RPBE-D3//r2SCAN+rVV10 predicts that ClF3 adsorbed on bare α-quartz SiO2(0001), closed by siloxane bridges (coverage 0.70 per nm², intact) (remark: not checked against measurements) has an adsorption energy (negative if bound) of -0.25 eV.
r2SCAN+rVV10 gives hexafluoroacetylacetone (enol) adsorbed on bare α-MoO3(010) (0.77 intact molecules per nm²) (remark: not checked against measurements) an adsorption energy (negative if bound) of -0.47 eV.
RPBE//rev-vdW-DF2 predicts that atomic Cl adsorbed on Mo(321) precovered with 7.2 Cl per nm² (1.11 nm² cell) (remark: the same calculation in rev-vdW-DF2 missed its lab check on clean surfaces) has an adsorption energy (negative if bound) of -3.25 eV and a change in adsorption energy from the clean surface (positive if weaker) of 1.02 eV.
rev-vdW-DF2//r2SCAN+rVV10 predicts that MoO₂Cl₂/anatase-TiO₂(101), clean surface (0.86 intact molecules per nm²) (remark: not checked against measurements; partly dissociated, with a bond stretched by over 18%) has an adsorption energy (negative if bound) of -1.33 eV.